Computed values

α-cristobalite SiO<sub>2</sub>(101) surface with 4.9 NH<sub>2</sub> groups per nm², etch step (*O)3SiF + HF(g) → (*O)2SiF2 + *OH (HF breaking the Si-O back bond), computational cell spanning 1.63 nm² in the surface plane / r2SCAN+rVV10 (remark: the surface is metastable, as it has a lower form) / change in zero-point energy from the adsorbed reactant to the transition state: -0.07 eV / ΔZPE (separated reactants → TS): 0.01 eV / zero-point energy correction to the adsorption energy prior to reaction: 0.08 eV / vibrational zero-point correction to the product energy with respect to the infinitely separated reactants: 0.10 eV